{"formula": "Hf2CoPtSi4", "sg": "Pm, No. 6", "xc": "DFT (PBE)", "remark": "doubtful: it includes the strain energy of another functional's geometry", "heat of formation [eV atom⁻¹]": -0.46}
{"formula": "Sc2Y2AlN5", "sg": "R3m, No. 160", "xc": "DFT (PBEsol)", "a-axis lattice constant [Å]": 3.232, "lattice constant c [Å]": 39.28, "crystal density [g cm⁻³]": 5.114, "avg. NN distance r_NN [Å]": 2.252, "minimum distance from Sc to its nearest neighbors [Å]": 2.251, "longest Sc bond length in the first coordination shell [Å]": 2.269}